Simulation summary

amorphous In-Ga-Zn oxide (In:Ga:Zn = 1:1:4), Ga atom (with a share of the trapped electrons; neighbours O at 1.91, 1.91 and 1.93 Å; nearest metal Zn at 2.56 Å; 1.54 Å from the defect) at an O vacancy (charge 0; the missing O was bonded to 1 Ga and 2 Zn; nearest metals Ga at 1.5 Å, Zn at 1.7 Å, Zn at 2.2 Å, Zn at 3.1 Å and Zn at 3.2 Å) | r2SCAN (remark: not checked against measurements; a learned potential made the glass; with the core hole its sign may differ) | initial-state Ga 1s core-level shift (CLS) from the mean Ga binding energy in the defect-free film: 0.29 eV | initial-state chemical shift of the Ga 1s XPS binding energy from the same atom's defect-free value: 0.13 eV
monoclinic HfO₂, In-Nb pair (In_Hf–Nb_Hf), charge -1, spin 1/2, about C1 symmetry, nucleus: Hf with 7 O at 2.05 to 2.25 Å, 3.3 Å from the atom with the most spin | HSE06 (remark: hardly checked against measurements for such a metal; the isotropic part lacks core polarization) | principal component of A(¹⁷⁷Hf) with the smallest absolute value: 8.96 MHz | ¹⁷⁷Hf A-tensor eigenvalue of intermediate magnitude: 9.25 MHz | ¹⁷⁷Hf HFC principal value A_ii (greatest in magnitude): 9.86 MHz
a-In–Ga–Zn–O with cation ratio In:Ga:Zn = 3:2:1, O atom (bonded to 3 In and 1 Ga at 1.94 to 2.50 Å), quenched sample no. 5, free of defects | r2SCAN with semicore states (remark: such values missed their lab check; a learned potential made the glass) | ¹⁷O quadrupole coupling constant (C_Q): 3.94 MHz
substitutionally O-doped InAlP₂ (P-4m2, 3.12% of P sites, 6.8×10²⁰ cm⁻³), periodically doped ordered alloy, neutral impurities, r2SCAN cell parameters from before doping, excluding SOC | r2SCAN (remark: not checked against measurements) | supercell magnetic moment per dopant atom: 1 Bohr magnetons | local spin moment m_O: 0.08 Bohr magnetons | moment carried by the atoms neighbouring oxygen: 0.24 Bohr magnetons
bare β-Ga2O3(010), ordered monolayer of the thiol C18H38S (R-SH → RS* + H*, R = octadecyl, H* on a surface anion), 1.46 molecules per nm², 1 per cell | rev-vdW-DF2 (remark: includes a rearrangement of the surface) | gauche defect count of the molecular tails: 0 per cell | mean number of surface anchoring bonds: 1 per molecule | S(molecule)–Ga(surface) bond length: 2.23 Å
single-layer α-In₂Se₃-structured Ga₂Se₂Te with atomic planes Se/Ga/Te/Ga/Se from the bottom up, in a form with sixfold metals and the middle anion off-centre, on the polar form's lattice | PBEsol (remark: not checked against measurements; rough, as the gap is nearly or fully closed; the gap closes away from the polar form, so it's sensitive to the k-mesh; the polar form is unstable) | relative energy (polar phase set to zero): 3.75 meV per 5-atom cell
thermal NiCp2/HI/H₂ ALD of Ni on Ni(111), doses: 10 Pa for 2 s then 100 Pa for 10 s then 100 Pa for 10 s, with 5 s purges | a mean-field microkinetic model on rev-vdW-DF2 (worse than guessing on published processes) (remark: this model missed its lab check; the model has no sink for the precursor's carbon, so any that stays limits growth; no growth of Ni, with solid C favoured; that may be false, as this functional puts deposition too far uphill) | net Ni growth per cycle at 100 °C: 0.13 atoms/nm²
gaseous Ru(CO), name: carbonylruthenium | binary-encounter-Bethe (BEB) theory on Hartree-Fock orbitals with an ωB97M-V threshold (remark: not checked against measurements) | total ionisation cross section σ_ion for 8 eV electrons: 0.0229 Å²
W monomer on Ru(0001) with a quarter of the first-layer atoms replaced by Pb | PBEsol (remark: the same calculation in r2SCAN+rVV10 missed its lab check on metal adatoms; a lower site may have been missed; the adatom is metastable, as it's lower once it enters or rearranges the surface; the added element's arrangement is assumed) | ΔE_ads from the free atom (negative = exothermic): -7.124 eV
PdSi [No. 62], MnP-type phase, cell edges b < a < c, stretched along [100] with zero transverse and shear stresses | r2SCAN (remark: past the first instability in r2SCAN) | volume change at 15% tensile strain: 2.4 % | volume change at 17.5% tensile strain: 2.6 % | volume change at 20% tensile strain: 2.8 %
zinc-blende InP [F-43m], C on P's site next to C on P's site, in its lowest form at each charge | DD-r2SCAN (remark: the pair may not be bound) | E(2-/2+) - E_VBM: 0.76 eV | pressure coefficient of the (+2/-2) charge transition level with respect to the valence band edge: -59 meV/GPa | pressure dependence of the (+2/-2) level depth below E_C, d(E_C − E_T)/dP: 147 meV/GPa
amorphous In-Ga-Zn oxide (In:Ga:Zn = 1:3:6), O atom (bonded to 1 Ga and 3 Zn; to 1 Ga and 2 Zn without the defect; 3.26 Å from the defect) at an O vacancy holding two H (charge +2; as one H on metal and a hydroxyl; the missing O was bonded to 4 Zn; nearest metals Zn at 1.8 Å, Zn at 2.1 Å, Zn at 2.7 Å, Zn at 2.9 Å and Ga at 3.5 Å) | r2SCAN (remark: such values missed their lab check; a learned potential made the glass) | ¹⁷O quadrupole coupling constant (C_Q): 2.67 MHz | electric field gradient asymmetry parameter: 0.86
a-In–Ga–Zn–O with cation ratio In:Ga:Zn = 1:3:2, hydroxyl's O at interstitial H (charge +1) | r2SCAN (remark: such values missed their lab check; a learned potential made the glass; some sites include a lasting rearrangement of the glass) | average magnitude of C_Q = e²qQ/h for ¹⁷O across 35 sites: 5.76 MHz | minimum absolute nuclear quadrupole coupling constant C_Q of oxygen-17 among 35 sites: 2.77 MHz | maximum magnitude of the ¹⁷O quadrupolar coupling constant C_Q over 35 sites: 8.57 MHz | SD (1σ) of abs(C_Q) for ¹⁷O over 35 sites: 1.25 MHz | size of the quadrupole coupling C_Q of ¹⁷O, mean over the 3 sites where it's bonded to 2 Ga: 6.63 MHz | site-averaged magnitude of C_Q for ¹⁷O coordinated to 1 Ga and 1 Zn (5 sites): 6.55 MHz
gas-phase reaction NbHCl₄ + H₂ → NbH₂Cl₃ + HCl | ωB97X-D3(BJ) | distance between the Nb and Cl atoms of the reacting bond in the first reactant: 2.25 Å | Mayer bond order in reactant 1 of the Nb–Cl bond involved in the reaction: 1.14 | Hirshfeld charge of Nb in the first reactant: 0.70 e | d(H–H) of the reacting bond in the second reactant: 0.76 Å | Mayer bond order for the H-H bond of the second reactant that undergoes reaction: 1.00
a Si dangling bond (backed by two Si and one O) near the interface of Al2O3 on Si(001), 0.6 Å into the Si from interface 1, the upper (001) face of Si against Al2O3, total charge 0, reaction: Si• + H2 → Si-H + H | r2SCAN (remark: one path at one site in one model; may include a change elsewhere in the stack; the same calculation in HSE06 missed its lab check) | total-energy change from separated reactants to separated products: 1.24 eV
Tl-doped 3C-SiC (F-43m, 7.6×10²⁰ cm⁻³, 1.56% of C sites substituted), regularly spaced neutral dopants, constrained to the pristine r2SCAN cell, no SO coupling | r2SCAN (remark: not checked against measurements; its carriers are neither clearly free nor bound) | calculated second-lowest minority-spin in-gap impurity band, mean energy above the VBM: 1.78 eV | calculated lowest energy of the second-lowest minority-spin intragap impurity band above the VB edge: 1.64 eV | calculated upper band edge of the second-lowest minority-spin defect band in the gap, relative to the valence band top: 1.95 eV | fractional occupancy of the second-lowest impurity band in the band gap, minority spin: 63 % | share of the second-lowest minority-spin impurity band in the gap residing on Tl: 30 % | contribution from atoms neighbouring the Tl impurity to the second-lowest-lying minority-spin defect band in the gap: 24 %
Al₂MgO₄ [No. 227], spinel structure, sheared along [-1-12] on (111), with the other stress components free to relax | PBEsol (remark: past the first instability in r2SCAN) | shear stress (true) at 24.5% applied shear strain: 18.4 GPa | shear stress (true) at 28% applied shear strain: 19.3 GPa | shear stress (true) at 29.4% applied shear strain: 19.4 GPa | shear stress (true) at 31.5% applied shear strain: 19.2 GPa | shear stress (true) at 35% applied shear strain: 17.7 GPa
the gas-phase abstraction SiCl(CH3)3 + SiCl3 → Si(CH3)3 + SiCl4 | transition-state theory with Eckart tunneling on ωB97M-V//ωB97X-D3(BJ) | log10 of the high-pressure-limit rate constant (cm³ molecule⁻¹ s⁻¹) at 100 °C: -27.6 | log10 of the high-pressure-limit rate constant (cm³ molecule⁻¹ s⁻¹) at 200 °C: -24.9 | log10 of the high-pressure-limit rate constant (cm³ molecule⁻¹ s⁻¹) at 300 °C: -23.1 | log10 of the high-pressure-limit rate constant (cm³ molecule⁻¹ s⁻¹) at 400 °C: -21.8
amorphous Ga-Zn oxide (Ga:Zn = 1:2), Zn atom (neighbours O at 1.89, 1.89, 2.13 and 2.14 Å; nearest metal Zn at 2.73 Å; 3.43 Å from the defect) at an O vacancy (charge +2; the missing O was bonded to 3 Zn; nearest metals Zn at 1.8 Å, Zn at 1.9 Å, Ga at 3.0 Å, Ga at 3.1 Å and Ga at 3.2 Å) | HSE06 ΔSCF on r2SCAN geometries (remark: not checked against measurements; a learned potential made the glass; includes a lasting rearrangement of the glass; without the cell's charged background, about 0.2 eV higher per unit of positive charge) | Zn 2p chemical shift in binding energy, referenced to the average of all Zn sites in the defect-free film: 0.31 eV
gaseous InMeF(dmp), name: (3-dimethylaminopropyl)fluoro(methyl)indium | binary-encounter-Bethe (BEB) theory on G0W0 levels//ωB97X-D3(BJ) (remark: not checked against measurements) | total ionisation cross section σ_ion for 10 eV electrons: 0.190 Å² | total ionisation cross section σ_ion for 12 eV electrons: 0.837 Å² | total ionisation cross section σ_ion for 15 eV electrons: 3.08 Å² | total ionisation cross section σ_ion for 20 eV electrons: 8.35 Å² | total ionisation cross section σ_ion for 30 eV electrons: 16.4 Å² | total ionisation cross section σ_ion for 50 eV electrons: 23.5 Å²
gaseous Al(OAc), name: (acetato)aluminium | G0W0@ωB97X-D3(BJ)//ωB97X-D3(BJ) | ionization energy of occupied level 1, counted from the highest, degenerate levels grouped: 8.3 eV
SiC [No. 216], sheared along [1-10] on (110), cell otherwise free to relax | r2SCAN | E_strain at shear strain γ = 42%: 708.5 meV/atom | E_strain at shear strain γ = 45.5%: 820.2 meV/atom | E_strain at shear strain γ = 49%: 936.8 meV/atom | E_strain at shear strain γ = 52.5%: 1057.6 meV/atom | E_strain at shear strain γ = 56%: 1177.3 meV/atom
shorted metal-ferroelectric-metal structure of Pca2_1 Hf₀.₅Zr₀.₅O₂(001) with Mo(110) as top and bottom electrodes, 8 cation planes thick, ordered alloy, bcc Mo strained to fit the film, abrupt single-domain model, polarization counted from cubic fluorite, with Sc in place of all the outermost cations and 1/2 O removed for each outermost cation at its top interface | TASK on r2SCAN+rVV10 geometries (remark: not checked against measurements; such voltages were far off in lab checks, mostly with the wrong sign) | (φ_n^top − φ_n^bottom)/e at zero displacement field: 0.20 V
Cl-covered Si(100)-p(2×1) with all dimers doubly occupied (one Cl per dimer Si), Si atom (in F2Si; bonded to 2 F, and to Cl and Si of the surface) of reacted SiF2 (turned into ClF2Si (with Cl from the slab, on Si)), coverage 0.85 × 10¹⁴ cm⁻² | r2SCAN+rVV10 (remark: other products may be lower) | d_Si-F: 1.58 Å | interatomic distance of the Si-Cl bond (adsorbate to substrate): 2.02 Å | Si–Si(surface) bond distance: 2.33 Å | perpendicular height above the outermost heavy atom of the adsorbate-free substrate: 0.1 Å